Computed values

Crystal, Space group, Method, Computed TASK band gap indirectness (E_dir − Eg) [eV]
LaAg3Sc2O6, P6_3/mcm, TASK, 0.00
P8Se3S17, C2, TASK, 0.08